According to r2SCAN meta-GGA, TiBaSi3O9 (space group P-6c2, No. 188) has a self-trapped hole (STH) level above E_v of 2.03 eV and an E_ST(h⁺) of 0.732 eV. At the r2SCAN meta-GGA level, TlF3 (thallium(III) fluoride) (space group Pnma, No. 62) shows a self-trapped hole (STH) level above E_v of 2.95 eV and an E_ST(h⁺) of 1.221 eV.